compound & symmetry & case & functional & remark & result \\
\hline
BaF2O5TeW & No. 14 & Sb substitutional on Te (Sb_Te) & HSE & - & transition level (+/-) above E_v 2.24 eV; transition level (+/-) below E_c 2.29 eV \\
MnSnGeO6 & P42nm & (101) surface, ending in O over MnO, from the bulk band edges & HSE & - & electron affinity (EA) 6.23 eV \\
MgPd2 & No. 62 & Mg/Pd site exchange, charge: 0 & r²SCAN & - & ΔE for site exchange of a nearby atom pair 0.80 eV \\
BrIPu & No. 12 & - & r2SCAN+rVV10 & - & total magnetic moment per atom 2.00 μB per atom \\
Cl18Nb6Rb2V & No. 148 & (10-11) surface plane, outermost layer Cl, subsurface 2 Cl, from the bulk band edges & HSE & - & electron affinity (EA) 3.77 eV \\
YOF & - & Na migration by the interstitial mechanism, rhombohedral, charge +1 & RPA+ on HSE06's orbitals & this method missed its lab check & diffusion barrier in the (0 0 1) plane 3.40 eV \\
perovskite KNiF3 & Pm-3m & (210) surface, ending in KF over NiF2, from the bulk band edges & HSE & - & electron affinity (EA) 0.75 eV \\
Rb2Zn2AsP & P-6m2 & O on P's site, in the growth that favours it most & r2SCAN+rVV10 with HSE06 band edges & further charges may be stable & defect formation energy E^f for a mid-gap Fermi level 2.74 eV \\
Fe4Ge4Tm3 & No. 71 & (0 0 1) surface plane, outermost layer TmGe2, subsurface Tm and, on the other side, outermost layer Tm, subsurface 2 Fe & r²SCAN & - & mean surface excess energy per unit area 1.58 J/m2; average isotropic surface stress (positive = tensile) 0.9 N/m \\
ZrSiTe & P4/nmm & (001) surface, ending in Te over Zr & r2SCAN+rVV10 & - & vacuum work function 4.90 eV \\
antiperovskite CMgNi3 & - & (1 1 0) surface plane, outermost layer 2 Ni, subsurface MgNiC & r²SCAN & - & vacuum work function 4.52 eV \\
MoO3-II & No. 11 & Sb substitutional on Mo (Sb_Mo) & r2SCAN+rVV10 with HSE06 band edges & - & number of unpaired electrons in the +3 charge state 0.00; number of unpaired electrons in the +2 charge state 1; number of unpaired electrons in the +1 charge state 0.00; number of unpaired electrons in the 0 charge state 1; number of unpaired electrons in the -1 charge state 0.00 \\